Calculated properties

C6H8O4Zn (P-1), electrons; HSE06 + SOC; (PF/τ)_max (600 K) 12 ×10¹⁰ W/(m K² s); (PF/τ)_max (900 K) 14 ×10¹⁰ W/(m K² s)
CuHg2BSe4 (I-4), holes; HSE06 + SOC; maximum PF/τ at 300 K with a Seebeck coefficient of at least 100 μV/K in magnitude 6.8 ×10¹⁰ W/(m K² s)
SrCuScS3 (Cmcm), holes; HSE06 + SOC; maximum PF/τ at 300 K with a Seebeck coefficient of at least 100 μV/K in magnitude 7.4 ×10¹⁰ W/(m K² s)
RbSrCl3 (Pnma), holes; r2SCAN + SOC (remark: The holes are so heavy that they may hop rather than move in bands, which the calculation assumes); (PF/τ)_max (300 K) 4.8 ×10¹⁰ W/(m K² s); (PF/τ)_max (600 K) 6.7 ×10¹⁰ W/(m K² s)
Ba2TiSnO6 (Fm-3m), electrons; HSE06 + SOC; maximum PF/τ at 300 K with a Seebeck coefficient of at least 100 μV/K in magnitude 8.0 ×10¹⁰ W/(m K² s)
BaBiNbO6 (P-31c), holes; r2SCAN + SOC (remark: The holes are so heavy that they may hop rather than move in bands, which the calculation assumes); (PF/τ)_max (900 K) 16 ×10¹⁰ W/(m K² s)
BaBi2F12 (P-1), holes; r2SCAN + SOC (remark: The holes are so heavy that they may hop rather than move in bands, which the calculation assumes); (PF/τ)_max (600 K) 7.5 ×10¹⁰ W/(m K² s); (PF/τ)_max (900 K) 7.1 ×10¹⁰ W/(m K² s)
Ba3Ca2Si2N6 (C2/c), electrons; r2SCAN + SOC; (PF/τ)_max (600 K) 8.4 ×10¹⁰ W/(m K² s); (PF/τ)_max (900 K) 14 ×10¹⁰ W/(m K² s)
W2SeS3 (P-6m2), holes; r2SCAN + SOC (remark: The undoped crystal's own electrons and holes change the coefficient by 10 μV/K or more up to 10¹⁸ per cm³ at 900 K, and the second set's often at heavier doping and lower temperature too. Those values hang on the gap, and on giving electrons and holes the same relaxation time. r2SCAN usually makes a gap too narrow. HSE06 gives these bands a gap of 1.14 eV); (PF/τ)_max (900 K) 17 ×10¹⁰ W/(m K² s)
Sb2SiTe4 (R-3m), electrons; r2SCAN + SOC (remark: The undoped crystal's own electrons and holes change the coefficient by 10 μV/K or more up to 10¹⁹ per cm³ at 300 K, up to 10²⁰ at 600 K and up to 10²⁰ at 900 K, and the second set's often at heavier doping and lower temperature too. Those values, of which some even have their sign reversed, hang on the gap, and on giving electrons and holes the same relaxation time. r2SCAN usually makes a gap too narrow. HSE06 gives these bands a gap of 0.13 eV); (PF/τ)_max (600 K) 97 ×10¹⁰ W/(m K² s)
CaBi2O5 (Cmcm), electrons; HSE06 + SOC; (PF/τ)_max (900 K) 0.51 ×10¹⁰ W/(m K² s)
Ni2Sc2O7 (Fd-3m), holes; HSE06 + SOC; (PF/τ)_max (300 K) 35 ×10¹⁰ W/(m K² s); (PF/τ)_max (600 K) 63 ×10¹⁰ W/(m K² s); (PF/τ)_max (900 K) 69 ×10¹⁰ W/(m K² s)
LiP (P2_1/c), electrons; HSE06 + SOC; maximum PF/τ at 600 K with a Seebeck coefficient of at least 100 μV/K in magnitude 23 ×10¹⁰ W/(m K² s)
SrZnOSe (P6_3mc), holes; HSE06 + SOC; (PF/τ)_max (300 K) 4.9 ×10¹⁰ W/(m K² s); (PF/τ)_max (600 K) 17 ×10¹⁰ W/(m K² s); (PF/τ)_max (900 K) 31 ×10¹⁰ W/(m K² s)
beta-As2Te3, electrons; HSE06 + SOC; (PF/τ)_max (300 K) 17 ×10¹⁰ W/(m K² s)
Ti3O3N2 (Cm), holes; HSE06 + SOC; (PF/τ)_max (300 K) 10 ×10¹⁰ W/(m K² s)
Sr2Zn2Sb2O (P6_3/mmc), electrons; r2SCAN + SOC (remark: The undoped crystal's own electrons and holes change the coefficient by 10 μV/K or more up to 10¹⁸ per cm³ at 900 K, and the second set's often at heavier doping and lower temperature too. Those values hang on the gap, and on giving electrons and holes the same relaxation time. r2SCAN usually makes a gap too narrow. HSE06 gives these bands a gap of 0.94 eV); (PF/τ)_max (300 K) 13 ×10¹⁰ W/(m K² s); (PF/τ)_max (600 K) 34 ×10¹⁰ W/(m K² s); (PF/τ)_max (900 K) 58 ×10¹⁰ W/(m K² s)
Sr3(BO3)As (P6_3/mmc), electrons; HSE06 + SOC; maximum PF/τ at 600 K with a Seebeck coefficient of at least 100 μV/K in magnitude 13 ×10¹⁰ W/(m K² s)
Ba5Bi2O10 (Cc), electrons; HSE06 + SOC; (PF/τ)_max (300 K) 3.0 ×10¹⁰ W/(m K² s); (PF/τ)_max (600 K) 6.6 ×10¹⁰ W/(m K² s); (PF/τ)_max (900 K) 9.0 ×10¹⁰ W/(m K² s)
BiSbTe2S (R3m), electrons; r2SCAN + SOC (remark: The undoped crystal's own electrons and holes change the coefficient by 10 μV/K or more up to 10¹⁸ per cm³ at 300 K, up to 10¹⁹ at 600 K and up to 10¹⁹ at 900 K, and the second set's often at heavier doping and lower temperature too. Those values hang on the gap, and on giving electrons and holes the same relaxation time. r2SCAN usually makes a gap too narrow. HSE06 gives these bands a gap of 0.05 eV); (PF/τ)_max (600 K) 11 ×10¹⁰ W/(m K² s)
hexagonal Al4SiC4, electrons; r2SCAN + SOC; (PF/τ)_max (300 K) 8.2 ×10¹⁰ W/(m K² s); (PF/τ)_max (600 K) 23 ×10¹⁰ W/(m K² s); (PF/τ)_max (900 K) 41 ×10¹⁰ W/(m K² s)
HgCd4Te5 (R3m), holes; HSE06 + SOC; (PF/τ)_max (300 K) 3.3 ×10¹⁰ W/(m K² s); (PF/τ)_max (600 K) 8.3 ×10¹⁰ W/(m K² s); (PF/τ)_max (900 K) 15 ×10¹⁰ W/(m K² s)
GeSb2Se4 (R-3m), holes; r2SCAN + SOC (remark: The undoped crystal's own electrons and holes change the coefficient by 10 μV/K or more up to 10¹⁹ per cm³ at 600 K and up to 10¹⁹ at 900 K, and the second set's often at heavier doping and lower temperature too. Those values hang on the gap, and on giving electrons and holes the same relaxation time. r2SCAN usually makes a gap too narrow. HSE06 gives these bands a gap of 0.30 eV); (PF/τ)_max (900 K) 86 ×10¹⁰ W/(m K² s)
BiN2F5 (Immm), holes; HSE06 + SOC (remark: The holes are so heavy that they may hop rather than move in bands, which the calculation assumes); (PF/τ)_max (300 K) 15 ×10¹⁰ W/(m K² s); (PF/τ)_max (600 K) 15 ×10¹⁰ W/(m K² s); (PF/τ)_max (900 K) 14 ×10¹⁰ W/(m K² s)
Ba5Nb2O9(O2) (C2/c), electrons; HSE06 + SOC; (PF/τ)_max (300 K) 5.6 ×10¹⁰ W/(m K² s); (PF/τ)_max (600 K) 11 ×10¹⁰ W/(m K² s); (PF/τ)_max (900 K) 15 ×10¹⁰ W/(m K² s)
Ga3AlO6 (R-3), holes; r2SCAN + SOC; (PF/τ)_max (600 K) 43 ×10¹⁰ W/(m K² s); (PF/τ)_max (900 K) 48 ×10¹⁰ W/(m K² s)
Nb9VO25 (I-4), holes; HSE06 + SOC (remark: The holes are so heavy that they may hop rather than move in bands, which the calculation assumes); (PF/τ)_max (300 K) 5.4 ×10¹⁰ W/(m K² s); (PF/τ)_max (600 K) 8.8 ×10¹⁰ W/(m K² s)
Sr2PO3N (Pnma), electrons; HSE06 + SOC; maximum PF/τ at 900 K with a Seebeck coefficient of at least 100 μV/K in magnitude 14 ×10¹⁰ W/(m K² s)
YNb3S6 (P6_3/mcm), electrons; r2SCAN + SOC (remark: The undoped crystal's own electrons and holes change the coefficient by 10 μV/K or more up to 10¹⁸ per cm³ at 600 K and up to 10¹⁹ at 900 K, and the second set's often at heavier doping and lower temperature too. Those values hang on the gap, and on giving electrons and holes the same relaxation time. r2SCAN usually makes a gap too narrow. HSE06 gives these bands a gap of 0.85 eV); (PF/τ)_max (600 K) 23 ×10¹⁰ W/(m K² s); (PF/τ)_max (900 K) 36 ×10¹⁰ W/(m K² s)
Cu4In3AlSe8 (P1), holes; r2SCAN + SOC (remark: The undoped crystal's own electrons and holes change the coefficient by 10 μV/K or more up to 10¹⁹ per cm³ at 600 K and up to 10²⁰ at 900 K, and the second set's often at heavier doping and lower temperature too. Those values, of which some even have their sign reversed, hang on the gap, and on giving electrons and holes the same relaxation time. r2SCAN usually makes a gap too narrow. HSE06 gives these bands a gap of 1.01 eV); maximum PF/τ at 300 K with a Seebeck coefficient of at least 100 μV/K in magnitude 12 ×10¹⁰ W/(m K² s)
Bi4SnS7 (P-3m1), electrons; r2SCAN + SOC (remark: The undoped crystal's own electrons and holes change the coefficient by 10 μV/K or more up to 10¹⁸ per cm³ at 300 K, up to 10¹⁹ at 600 K and up to 10¹⁹ at 900 K, and the second set's often at heavier doping and lower temperature too. Those values hang on the gap, and on giving electrons and holes the same relaxation time. r2SCAN usually makes a gap too narrow. HSE06 gives these bands a gap of 0.50 eV); (PF/τ)_max (300 K) 2.4 ×10¹⁰ W/(m K² s); (PF/τ)_max (600 K) 4.4 ×10¹⁰ W/(m K² s); (PF/τ)_max (900 K) 7.4 ×10¹⁰ W/(m K² s)
Bi4Te3Se3 (R3m), holes; r2SCAN + SOC (remark: The undoped crystal's own electrons and holes change the coefficient by 10 μV/K or more up to 10¹⁹ per cm³ at 300 K, up to 10²⁰ at 600 K and up to 10²⁰ at 900 K, and the second set's often at heavier doping and lower temperature too. Those values hang on the gap, and on giving electrons and holes the same relaxation time. r2SCAN usually makes a gap too narrow. HSE06 gives these bands a gap of 0.17 eV); (PF/τ)_max (300 K) 9.9 ×10¹⁰ W/(m K² s); (PF/τ)_max (600 K) 18 ×10¹⁰ W/(m K² s); (PF/τ)_max (900 K) 26 ×10¹⁰ W/(m K² s)